Al₂FeVMn₂Ti₂ (space group P4̄m2); PBEsol+DMFT; maximum long-time d-shell magnetic moment in the paramagnetic phase: 2.212 Bohr magnetons; largest equal-time local magnetic moment of any d shell: 2.777 Bohr magnetons